DFT results

1. MgZn3Hg2Te6 in C2: r2SCAN conduction-band effective mass 0.09 m₀
2. Mg2CuScS4 in I-42m: PBEsol (remark: doubtful) conduction-band effective mass 0.94 m₀
3. MgLi2SiS4 in I-42m: r2SCAN conduction-band effective mass 0.55 m₀
4. LaLuO3 in P3m1: mBJ (remark: doubtful) conduction-band effective mass 7.35 m₀
5. CaBeAsH in P3m1: r2SCAN+SOC conduction-band effective mass 0.53 m₀
6. vacancy-ordered double perovskite Rb2SeBr6, uniaxially strained by +2.4% along [111], zero transverse strain: LAK (remark: doubtful) conduction-band effective mass 0.43 m₀
7. Mg4CoSTe4 in I-4: AM05 conduction-band effective mass 1.93 m₀
8. NiTe2O6F2 in P-3: r2SCAN+rVV10 conduction-band effective mass 0.54 m₀
9. CsAu in Pm-3m, P = 4 GPa: rSCAN conduction-band effective mass 0.21 m₀
10. Ag5Se2Cl in C2/m: r2SCAN conduction-band effective mass 0.24 m₀
11. KCd2InS4 in I-42m: LMBJ conduction-band effective mass 0.30 m₀
12. KBaTeF in P4/nmm: LMBJ conduction-band effective mass 0.67 m₀
13. Cs3VO4 in Imm2: LAK conduction-band effective mass 0.69 m₀
14. RbKC2O2 in Cmcm, +3% uniaxial strain along [010], other dimensions held: HSE06 conduction-band effective mass 0.63 m₀
15. MgHCl in P63/mmc, under biaxial strain of +2.25% in the (11-20) plane: GLLB-SC conduction-band effective mass 0.49 m₀
16. GeSi5 in P2/c, under biaxial strain of +2% in the (001) plane: r2SCAN conduction-band effective mass 0.28 m₀
17. N in P63/mmc: LDA conduction-band effective mass 1.49 m₀
18. TaNbI6Br2 in C2: HSE06+D3 conduction-band effective mass 1.64 m₀
19. RbNaPb2Sb2 in P3m1: r2SCAN conduction-band effective mass 0.24 m₀
20. Na2SrSe2 in P-3m1, under biaxial strain of -1% in the (11-20) plane: PBEsol+D3(BJ) conduction-band effective mass 0.22 m₀
21. KLaSSe in R3m: PBEsol conduction-band effective mass 0.64 m₀
22. Al7PSb6 in I-4m2: r2SCAN+rVV10 conduction-band effective mass 0.29 m₀
23. Mg2SeS in P-4m2, -1% uniaxial strain along [100]: GLLB-SC conduction-band effective mass 0.29 m₀
24. C6H18BGaO in P21/c, P = 0.5 GPa: r2SCAN+D3(BJ) conduction-band effective mass 0.88 m₀